First-principles data

With rev-vdW-DF2, we obtain for CH3CHCH on the (10-15) surface of ruthenium a shortest bond from adsorbate C to surface Ru of 2.09 Å, a shortest bond from adsorbate H to surface Ru of 1.81 Å, a longest C-H bond length within the adsorbate of 1.22 Å and a longest C-C bond length within the adsorbate of 1.53 Å.